Task: estimate the r²SCAN result for Ni8Ir2Ge (nickel iridium germanide) in #12.
Answer: absolute value of the spin moment μS at the Ir site (SOC included) 0.36 μ_B and total spin magnetic moment with spin-orbit coupling 4.20 μB per formula unit

Task: estimate the r2SCAN+U result for Sr2TiVO6 (strontium titanium vanadium oxide) in #12.
Answer: electron band mass 0.80 m_e

Task: estimate the r2SCAN+U+rVV10 result for V3(PO4)4 in #15.
Answer: saturation magnetization 0.11 T

Q: What does r2SCAN+rVV10 give for Ba2BiAs2 in Cmmm?
A: The ε2 at 3 eV excluding the intraband (Drude) term is 14 and the ε2 at 5 eV excluding the intraband (Drude) term is 6.6.

Q: What does r²SCAN give for Na3Mg2SbO6 in #12?
A: The heat of formation is -2.25 eV atom⁻¹.

Q: What does r²SCAN give for Tl3Sc2US6 (thallium scandium uranium sulfide) in #12?
A: The electron band mass is 1.20 m_e.

Task: estimate the r²SCAN result for Hf4Nb2Ga3C3 (hafnium niobium gallium carbide) in #15.
Answer: number of electrons in occupied 4p states per Ga atom 2.2, occupied Ga 4p band center relative to the Fermi level -2.56 eV, number of electrons in occupied 2p states per C atom 3.2 and occupied C 2p band center relative to the Fermi level -3.95 eV

Task: estimate the r2SCAN+U result for Cs2LaPu3O12 (cesium lanthanum plutonium oxide) in #12.
Answer: ⟨q_Bader⟩(Cs) 0.91 e, ⟨q_Bader⟩(La) 2.22 e, ⟨q_Bader⟩(Pu) 2.74 e and ⟨q_Bader⟩(O) -1.02 e

Q: What does HSE give for SrBi2O(BO3)2 in #176?
A: The computed band gap Eg is 3.92 eV.

Q: What does r2SCAN+rVV10 give for C10H14O in Cmc21?
A: The valence-band separation Ev1 − Ev2 is 0.03 eV.

Task: estimate the r²SCAN result for HfAlB4 (hafnium aluminum boride) in #191.
Answer: mean atomic volume 9.2 Å³/atom

Q: What does r²SCAN give for intermetallic Fe2Ni3Rh3 in #47?
A: The ρλ figure of merit along the worst transport axis is 11.8 ×10⁻¹⁶ Ω m² and the spin polarization P of the electric current is 32 %.